With HSE06 ΔSCF on r2SCAN+rVV10 geometries, we obtain for a C atom (bonded to 4 C) of intact adsorbed dicobalt hexacarbonyl tert-butylacetylene on monoclinic HfO2(-111) fluorinated to 18.3 F atoms/nm² (at a coverage of 0.76/nm²) (remark: not checked against measurements; the surface is metastable, as it has a lower form; a bond of the surface opens; less sure, as electrons probably drifted into a level that the hole pulls down) a core-level C 1s binding-energy shift (relative to C bonded to 4 C in gaseous CCTBA) of 0.15 eV.

Calculations on a C atom (in C10H16, which has no bond to the surface; bonded to H and 3 C) of reacted Sr(C5Me5)2 (split into C10H15Sr (on O) and C10H16 (with H from the slab, with no bond to the surface)) on α-cristobalite SiO2(101) surface with 4.9 single silanol groups per nm² (at a coverage of 0.61/nm²) with r2SCAN ΔSCF on r2SCAN+rVV10 geometries (remark: not checked against measurements; other products may be lower) yield a core-level C 1s binding-energy shift (relative to C bonded to 3 C and Sr in gaseous Sr(C5Me5)2) of 1.25 eV, an initial-state part of the C 1s shift (relative to C bonded to 3 C and Sr in gaseous Sr(C5Me5)2) of 1.21 eV and a final-state (screening) part of the C 1s shift (relative to C bonded to 3 C and Sr in gaseous Sr(C5Me5)2) of 0.04 eV.

Calculations on a C atom (in C2H5O; bonded to 2 H, O and C) of reacted EtOH (split into C2H5O (on Al) and H (on O)) on pristine am-Al2O3 surface (at a coverage of 0.90/nm²) with HSE06 ΔSCF on r2SCAN+rVV10 geometries (remark: not checked against measurements; one small patch, and a learned potential made the glass; other products may be lower) yield a C 1s CLS relative to the free EtOH molecule, C bound to 2 H, O and C of -0.57 eV.

Calculations on a C atom (bonded to 4 C; C-C 1.52 to 1.54 Å) of intact adsorbed 2,2,6,6-tetramethyl-3,5-heptanedione (enol) on clean (0001) surface of ruthenium (at a coverage of 0.63/nm²) with r2SCAN ΔSCF on r2SCAN+rVV10 geometries (remark: not checked against measurements) yield a core-level C 1s binding-energy shift (relative to C bonded to 4 C in gaseous Hthd, 1.51, 1.53, 1.54 and 1.54 Å from its heavy neighbours, after adding the adsorbate-free surface's work function) of -0.69 eV, an initial-state part of the C 1s shift (relative to C bonded to 4 C in gaseous Hthd, 1.51, 1.53, 1.54 and 1.54 Å from its heavy neighbours, after adding the adsorbate-free surface's work function) of 1.30 eV and a final-state (screening) part of the C 1s shift (relative to C bonded to 4 C in gaseous Hthd, 1.51, 1.53, 1.54 and 1.54 Å from its heavy neighbours, after adding the adsorbate-free surface's work function) of -1.99 eV.